Computed values

[ωB97X-D3(BJ)] gaseous Ti(NEt2)2⁻, doublet, anion of: bis(diethylamido)titanium: center-to-ligand Ti-N separation = 1.970 angstrom, N–Ti–N angle = 138 °
[transition-state theory on HSE06-D3(BJ)//r²SCAN+rVV10] a-SiO2 slab with 4.1 surface OH per nm², Mo(CO)6 adsorbed on a full inhibitor layer of 1,2,4-triazole (bound by triazole + OH* → C2H2N3* + H2O; 3.4 per nm²), less one molecule per cell,, 1.45 nm² cell, gas at 10 Pa (remark: not checked against measurements; one patch of a glass that a learned potential made; the slab has a lower form; with estimated vibrations): base-10 logarithm of the equilibrium fractional coverage of the intact adsorbate at 250 °C, without reactions = -6.3
[r2SCAN] InGaZnO4 (amorphous), O atom (bonded to 1 In, 1 Ga and 1 Zn; 3.79 Å from the defect) at an O vacancy holding one H (charge +1; as H on metal; the missing O was bonded to 2 In and 1 Ga; nearest metals Ga at 1.9 Å, In at 2.1 Å, In at 2.7 Å, In at 3.5 Å and In at 3.6 Å) (remark: such values missed their lab check; a learned potential made the glass): electric quadrupole coupling constant C_Q of the O-17 nucleus = 4.77 MHz, asymmetry ηQ of the quadrupole coupling tensor = 0.47
[r²SCAN+rVV10] polar orthorhombic (Pca21) HfO2 with La on 6.25% of the cation sites and compensating vacancies on 1.56% of the O sites, (001) film at +2% biaxial strain, one quasi-random Hf30La2O63 cell: calculated density = 9.916 g/cm³, effective polar phonon frequency = 274 cm-1
[r2SCAN] beta-Ga2O3 (#12), Ga-site Sb, charge +2, on the Ga site with 6 O at 1.94 to 2.07 Å, atom: O with 3 Ga at 1.93 to 2.19 Å and 1 Sb at 2.02 Å, 2.0 Å from the defect: ground-state Bader charge of O = -1.30 e, change in O Bader charge relative to the perfect crystal = 0.01 e
[r²SCAN+rVV10] polar orthorhombic (Pca21) Hf0.5Zr0.5O2 with Sn on 12.5% of the cation sites, stress-free, one quasi-random Hf14Zr14Sn4O64 cell, single domain, axis 1 the long one and 3 along the polarization as counted from fluorite: e33 (clamped-ion) = 0.60 C/m2, e33 − e33^(0), with e33^(0) the clamped-ion term = -2.82 C/m2, frozen-ion elastic constant C33 = 437 GPa
[rev-vdW-DF2] HCHO on unpassivated NiSi(010) in Pnma notation (short axis = b), coverage 0.89 per nm², intact (remark: the thin slab distorts; the surface is metastable, as it has a lower form): shortest O-Si bond length between adsorbate and surface = 1.68 angstrom
[PBEsol] B20 CoSi (P213), Au on Co's site (remark: not checked against measurements): formation energy relative to the unstrained crystal at -1.5% hydrostatic volume strain = 216 meV, formation energy relative to the unstrained crystal at +1.5% hydrostatic volume strain = -206 meV, ΔEf at -2% biaxial strain in the (001) plane = 361 meV, ΔEf at +2% biaxial strain in the (001) plane = -324 meV, formation energy change ΔE_form (uniaxial stress ∥ [100], -1% strain) = 63 meV, formation energy change ΔE_form (uniaxial stress ∥ [100], +1% strain) = -60 meV
[transition-state theory on RPBE] isolated Cu adatom on Co(0001) under 3% biaxial compressive strain (remark: not checked against measurements; only a scale, as the barrier is under 3 kT): jump rate per path along the easiest diffusion direction at 25 °C = 2.4e+11 s⁻¹, jump rate per path along the easiest diffusion direction at 100 °C = 3.5e+11 s⁻¹, jump rate per path along the easiest diffusion direction at 250 °C = 5.4e+11 s⁻¹, jump rate per path along the easiest diffusion direction at 400 °C = 6.8e+11 s⁻¹
[rev-vdW-DF2] the reaction cyclo[BBB]* → BBB* on Mo(321) (remark: not checked against measurements): ΔE of reaction with adsorbates at infinite separation = -0.25 eV
[PBEsol] cubic C (#227), in tension along [210], other stresses relaxed: true stress σ at a tensile strain of 15% = 112.7 GPa, true stress σ at a tensile strain of 17.5% = 121.0 GPa
[r2SCAN] amorphous In-Ga-Zn oxide (In:Ga:Zn = 1:1:2), O atom (bonded to 2 In and 2 Zn; 3.79 Å from the defect) at interstitial H (charge +1; as a hydroxyl; nearest metals In at 2.5 Å, Zn at 2.5 Å, Zn at 2.5 Å, Ga at 2.9 Å and In at 3.2 Å) (remark: not checked against measurements; a learned potential made the glass; without the cell's charged background, about 0.2 eV higher per unit of positive charge; with the core hole its sign may differ): ΔEB(O 1s, initial state) with respect to the pristine-film O average = -0.06 eV, ΔEB(O 1s, initial state) with respect to the same site in the defect-free cell = 0.14 eV